## Ru(0001) (clean surface), C atom (bonded to 2 H and 2 C; one of 2 alike) of intact adsorbed BuPO3H2, coverage 0.63 per nm²
r²SCAN ΔSCF on r²SCAN+rVV10 geometries results
remark: not checked against measurements
core-level C 1s binding-energy shift (relative to C bonded to 2 H and 2 C in gaseous BuPO3H2, a mean over 2 such atoms, after adding the adsorbate-free surface's work function): -1.19 eV
initial-state part of the C 1s shift (relative to C bonded to 2 H and 2 C in gaseous BuPO3H2, a mean over 2 such atoms, after adding the adsorbate-free surface's work function): 0.93 eV
final-state (screening) part of the C 1s shift (relative to C bonded to 2 H and 2 C in gaseous BuPO3H2, a mean over 2 such atoms, after adding the adsorbate-free surface's work function): -2.12 eV

## bare Cu(111), C atom (bonded to H and 2 C; one of 3 alike) of intact adsorbed benzaldehyde, coverage 1.14 per nm²
r²SCAN ΔSCF on r²SCAN+rVV10 geometries results
remark: not checked against measurements
core-level C 1s binding-energy shift (relative to C bonded to H and 2 C in gaseous benzaldehyde, a mean over 3 such atoms, after adding the adsorbate-free surface's work function): -1.58 eV
initial-state part of the C 1s shift (relative to C bonded to H and 2 C in gaseous benzaldehyde, a mean over 3 such atoms, after adding the adsorbate-free surface's work function): 1.57 eV
final-state (screening) part of the C 1s shift (relative to C bonded to H and 2 C in gaseous benzaldehyde, a mean over 3 such atoms, after adding the adsorbate-free surface's work function): -3.15 eV

## α-cristobalite SiO2(101) with 4.9 Q³ silanols/nm², C atom (in C7H12HfNO2; bonded to H, 2 C and Hf; one of 5 alike) of the adsorbed product of the step O-Hf(C5H5)(NMe2)2* + H2O2 → O-Hf(C5H5)(NMe2)(OOH)* + HNMe2 (earlier: HfCp(NMe2)3 binds at O-H and loses NMe2 as HNMe2), coverage 0.61 per nm²
r²SCAN ΔSCF on r²SCAN+rVV10 geometries results
remark: not checked against measurements; the product may have lower forms
C 1s core-level shift with respect to C bound to H, 2 C and Hf in gas-phase CpHf(NMe2)3: 0.04 eV

## Si(100)-(2×1), with one NH2 and one H on each dimer, and every NH2 on the same side of the row, C atom (bonded to 3 H and Ga; one of 3 alike) of intact adsorbed GaMe3, coverage 0.85 per nm²
r²SCAN ΔSCF on r²SCAN+rVV10 geometries results
remark: not checked against measurements
ΔE_B(C 1s) relative to gas-phase TMGa (C bound to 3 H and Ga): -2.20 eV
initial-state component of the C 1s core-level binding energy shift, referenced to C bonded to 3 H and Ga in isolated gas-phase GaMe3: -0.81 eV
C 1s CLS final-state contribution (ref. C bonded to 3 H and Ga, gaseous TMGa): -1.39 eV

## clean monoclinic ZrO2(-111) slab, C atom (in C12H10Co2O6; bonded to O and Co; one of 5 alike) of reacted dicobalt hexacarbonyl tert-butylacetylene (rearranged), coverage 0.75 per nm²
r²SCAN ΔSCF on r²SCAN+rVV10 geometries results
remark: not checked against measurements; other products may be lower; less sure, as electrons probably drifted into a level that the hole pulls down
core-level C 1s binding-energy shift (relative to C bonded to O and Co in gaseous CCTBA, a mean over 6 such atoms): -0.29 eV
final-state (screening) part of the C 1s shift (relative to C bonded to O and Co in gaseous CCTBA, a mean over 6 such atoms): -1.02 eV

## 4H-SiC (#186), Ga_Si-H_i complex, 4H polytype, charge 0, on the Si site with 4 C at 1.89 to 1.90 Å, atom: C with 1 H at 1.10 Å and 3 Si at 1.87 to 1.89 Å, 1.1 Å from the defect
r²SCAN ΔSCF results
remark: such values missed their lab check; it made C-H's shift too negative
C 1s binding energy shift with respect to the corresponding site in the pristine bulk: 0.56 eV
C 1s core-level binding energy shift relative to the average over C sites in the perfect crystal: 0.59 eV

## pristine C54 TiSi2(001), C atom (bonded to H and 2 C, and to Si of the surface) of intact adsorbed RuCp2, coverage 0.64 per nm²
PBEsol ΔSCF on r²SCAN+rVV10 geometries results
remark: not checked against measurements; the thin slab distorts; the surface is metastable, as it has a lower form; partly dissociated, with a bond stretched by over 18%; a bond of the surface opens
vacuum-referenced C 1s binding-energy shift (work function of the adsorbate-free surface added) vs. C bonded to H, 2 C and Ru in gas-phase bis(cyclopentadienyl)ruthenium: -2.08 eV

## hydroxylated (0001) surface of α-Al2O3 with a bridging OH density of 15.3 nm⁻², C atom (in a molecule with no bond to the surface; bonded to 2 H, N and C; one of 4 alike) of intact adsorbed SiH2(NEt2)2, coverage 0.73 per nm²
HSE06 ΔSCF on r²SCAN+rVV10 geometries results
remark: not checked against measurements
core-level C 1s binding-energy shift relative to C bonded to 2 H, N and C in gaseous SiH2(NEt2)2: -1.08 eV